- Sr3Fe2RhO9 (P-3m1): r²SCAN+U Néel point 289 K, T_ord (mean field) 646 K, Weiss temperature -327 K, spin wave (SW) bandwidth W_SW 112 meV, fastest spin-wave speed 18 km s⁻¹, lowest magnon propagation speed 1.9 km s⁻¹
- Co2ZrSi (Cmcm): r2SCAN meta-GGA Néel point 537 K, T_ord (mean field) 742 K, Weiss temperature -343 K, spin wave (SW) bandwidth W_SW 484 meV, fastest spin-wave speed 99 km s⁻¹, lowest magnon propagation speed 72 km s⁻¹